Simulation summary

CaRu2S5O in Cm, +1% uniaxial strain along [100] by r2SCAN -> density of states within about 0.2 eV of the Fermi level 0.379 states/eV per atom, energy relative to the unstrained cell 0.549 meV/atom, uniaxial stress, positive in tension 1.110 GPa
tetragonal Tl<sub>5</sub>Cu in P4/mmm by PBEsol -> density of states within about 0.2 eV of the Fermi level 0.489 states/eV per atom